Calculated properties

1T-platinum disulphide (No. 164), in the PtSe2 lattice | HSEsol | theoretical minimum direct band gap: 1.079 eV
Mo1 Si6 Ti1 Zr1 (No. 3) | GGA-PBE | formation energy per atom: -0.49 eV/atom
Tl3NbSe4 (I-43m), on the lattice of Tl3VSe4 | WC | average electron effective mass: 1.42 mₑ
Co3Ni3Sn4TeS3 (Cm), -2.4% uniaxial strain along [010], other dimensions held | r²SCAN | electronic DOS in a window of about ±0.4 eV centered on the Fermi energy: 0.579 states/eV per atom
FePt2Li (P4/mmm), on the lattice of FePt2Ni | WC | electronic DOS in a window of about ±0.2 eV centered on the Fermi energy: 0.745 states/eV per atom | ⟨vF⟩: 3.758 10⁵ m/s | spin polarization near the Fermi level: -45.43 % | highest spin moment of any atom: 3.110 μB
ordered ZnSe0.5S0.5 (No. 156), uniaxially strained by +1% along [11-20] | GGA-PBEsol (remark: without LO-TO splitting) | highest-frequency Γ mode without LO–TO splitting: 329 1/cm
Bi2 Ga2 In1 P1 (No. 119), under biaxial strain of -3% in the (001) plane | r²SCAN+rVV10 (remark: doubtful: the average over energy may be far from the value at the Fermi level itself, and can even change the other way) | electronic DOS in a window of about ±0.2 eV centered on the Fermi energy: 0.138 states/eV per atom
ordered InSe0.5S0.5 (No. 31) | GGA-PBE | theoretical minimum direct band gap: 1.483 eV